Computed values

At the r²SCAN level, Si [No. 227] (under a constant hydrostatic tension of 2 GPa, in shear on (111) along [11-2], other stresses relaxed, stress and strain counted from the hydrostatic state) shows a true shear stress (at 1.4% shear strain) of 0.83 GPa, a true shear stress (at 3.5% shear strain) of 2.01 GPa, a true shear stress (at 7% shear strain) of 3.84 GPa, a true shear stress (at 10.5% shear strain) of 5.41 GPa, a true shear stress (at 14% shear strain) of 6.66 GPa and a true shear stress (at 17.5% shear strain) of 7.57 GPa.